Bi2NbVO8 (space group I-4m2) by DFT-PBEsol → density 6.403 g/cm³, mean distance to the nearest neighbour 1.881 Å, lattice constant a 7.372 Å, lattice constant c 6.582 Å, mean distance from V to its 4 nearest neighbours 1.721 Å, mean distance from Nb to its 4 nearest neighbours 1.843 Å
Rb2ClF (space group P4/mmm) by DFT-PBEsol → density 3.141 g/cm³, mean distance to the nearest neighbour 3.099 Å, mean distance from F to its 6 nearest neighbours 3.100 Å, mean distance from Cl to its 6 nearest neighbours 3.100 Å